HfZr2SiO8 (I-4, tetragonal), neutral V_{O} defect (4-fold site), 24-atom supercell, referenced to the pure elements; DFT (PBEsol); energy of formation: 5.85 eV
fcc iridium, neutral C_{i} defect, 27-atom supercell, referenced to the pure elements; DFT (PBEsol); energy of formation: 2.71 eV
BaSnS2 (P2_1/c, monoclinic), (010) face, 12.0 Å thick; PBE+D3; surface energy σ: 0.37 J/m^2
Co8Si2VGe (Pm); PET-OMat-S (machine-learned potential); compression modulus: 208 GPa